{"formula": "ZrBr4 (zirconium tetrabromide)", "sg": "P2/c", "case": "(001) in-plane biaxial strain of -3%", "xc": "rev-vdW-DF2", "ΔE vs. the undeformed cell [meV per atom]": 5.077, "mean biaxial stress (tension positive) [GPa]": -0.760}
{"formula": "Co4Fe2InSb", "sg": "R-3m", "case": "under +6.75% shear between [11-20] and [1-100]", "xc": "MACE-MPA-0 (machine-learned potential)", "ΔE vs. the undeformed cell [meV per atom]": 15.57, "σ_shear [GPa]": 5.545}
{"formula": "MgPbO2", "case": "sheet, +4% biaxial strain in its plane", "xc": "DFT-PBEsol", "ΔE vs. the undeformed cell [meV per atom]": 34.50, "mean in-plane stress (σ_xx + σ_yy)/2 (negative in compression) [N/m]": 9.977}
{"formula": "NbScSi", "sg": "Fmmm", "case": "under +0.75% shear between [001] and [010]", "xc": "PET-OMAD-S (machine-learned potential)", "ΔE vs. the undeformed cell [meV per atom]": 0.197, "σ_shear [GPa]": 0.472}
{"formula": "ordered In0.5Ga0.5N", "sg": "P3m1", "case": "(10-10) in-plane biaxial strain of +2%", "xc": "optB88-vdW", "ΔE vs. the undeformed cell [meV per atom]": 9.439, "mean biaxial stress (tension positive) [GPa]": 5.081}
{"formula": "OII-hafnium oxide", "case": "-2.25% biaxial strain in (100), no Poisson relaxation", "xc": "DFT-r2SCAN", "ΔE vs. the undeformed cell [meV per atom]": 20.44, "mean biaxial stress (tension positive) [GPa]": -15.63}
{"formula": "Co3Ni2Si10", "sg": "C2/m", "case": "+2% uniaxial strain along [001], other dimensions held", "xc": "PET-OMat-S (machine-learned potential)", "ΔE vs. the undeformed cell [meV per atom]": 3.512, "stress along the uniaxial loading direction (positive for tension) [GPa]": 4.160}
{"formula": "Al9BaFe2", "sg": "P6/mmm", "case": "(0001) in-plane biaxial strain of -1.5%", "xc": "PET-MAD-S 1.6 (machine-learned potential)", "ΔE vs. the undeformed cell [meV per atom]": 3.955, "mean biaxial stress (tension positive) [GPa]": -2.380}
{"formula": "Co3Cu2", "sg": "Immm", "case": "+1.6% uniaxial deformation along [100]", "xc": "MEAM (force field)", "ΔE vs. the undeformed cell [meV per atom]": 1.793, "stress along the uniaxial loading direction (positive for tension) [GPa]": 3.050}
{"formula": "PtInSn", "sg": "F-43m", "case": "+3.6% uniaxial strain along [001]", "xc": "PET-MAD-S 1.6 (machine-learned potential)", "ΔE vs. the undeformed cell [meV per atom]": 5.837, "stress along the uniaxial loading direction (positive for tension) [GPa]": 2.378}
{"formula": "InAs (indium arsenide)", "case": "-2% uniaxial deformation along [001]", "xc": "PBE+D3", "ΔE vs. the undeformed cell [meV per atom]": 1.735, "stress along the uniaxial loading direction (positive for tension) [GPa]": -0.781}
{"formula": "cubic perovskite BaMoO3", "sg": "Pm-3m", "case": "(110) in-plane biaxial strain of +1%", "xc": "rev-vdW-DF2", "ΔE vs. the undeformed cell [meV per atom]": 2.419, "mean biaxial stress (tension positive) [GPa]": 3.163}
{"formula": "Mg2C", "sg": "Fm-3m", "case": "-1.2% uniaxial strain along [001]", "xc": "DFT-PBEsol", "ΔE vs. the undeformed cell [meV per atom]": 1.766, "stress along the uniaxial loading direction (positive for tension) [GPa]": -3.530}
{"formula": "Cu8Mg3Pd", "sg": "P-4m2", "case": "under +2.25% shear between [100] and [001]", "xc": "MACE-MPA-0 (machine-learned potential)", "ΔE vs. the undeformed cell [meV per atom]": 1.138, "σ_shear [GPa]": 1.146}
{"formula": "Fe2Mn", "sg": "P-3m1", "case": "(0001) in-plane biaxial strain of -0.75%", "xc": "MEAM (force field)", "ΔE vs. the undeformed cell [meV per atom]": 1.246, "mean biaxial stress (tension positive) [GPa]": -2.260}
{"formula": "MgO2Sn", "case": "freestanding sheet, -1% equibiaxial in-plane strain", "xc": "PET-MAD-S 1.6 (machine-learned potential)", "ΔE vs. the undeformed cell [meV per atom]": 0.990, "mean in-plane stress (σ_xx + σ_yy)/2 (negative in compression) [N/m]": -1.153}